| Compound | Space group | Case | Theory | Remark | Result |
|---|---|---|---|---|---|
| YHg3 | P63/mmc | (10-10) surface | r2SCAN meta-GGA | - | surface energy 0.63 J/m² |
| Pb3Zn3WO6(PO4)2 | P321, trigonal | - | r2SCANh | without LO-TO splitting | highest zone-center phonon 1087 cm⁻¹ |
| LiNbO3-type NiTiO3 | - | - | Boltzmann equation in r2SCAN+U | - | share of the lattice thermal conductivity that is tunnelling between modes at 300 K by the Boltzmann equation in r2SCAN+U 3.28 %; mean width of the phonons, as a share of their frequency, at 300 K by the Boltzmann equation in r2SCAN+U 1.55 % |
| AgCd2BS4 | Pmn21 | - | r2SCAN meta-GGA | - | volume 20.6 Å³ per atom |
| Nb4SiC3 MAX phase | - | - | r2SCAN meta-GGA | - | density 7.19 g/cm³; energy above competing phases 55 meV/atom; cohesive energy 7.27 eV/atom; states at Fermi level 0.45 per eV per atom |
| CdAl4P4Se | R3m, rhombohedral | - | r2SCANh | - | magnetic moment 0.00 μB per atom |
| Co4Ga3Ge(110) slab | Im-3m, cubic | - | r2SCAN meta-GGA | - | surface energy 1.35 J/m² |
| Ag4Bi2O5 | Pnna | - | HSE06 hybrid DFT | - | calculated band gap 2.94 eV |